Calculated properties

EuCu2 (space group Imma, #74); r2SCAN meta-GGA; elastic stiffness C44 28.7 GPa; elastic stiffness C55 36.6 GPa; elastic stiffness C66 22.2 GPa
CuGa2Se3Cl (space group Cm, #8); r2SCAN+rVV10; hole mass along the b-axis 0.32 m0; hole effective mass at 2° from the c axis 1.7 m0; effective hole mass along a direction tilted 2° from the normal to the b–c plane 34 m0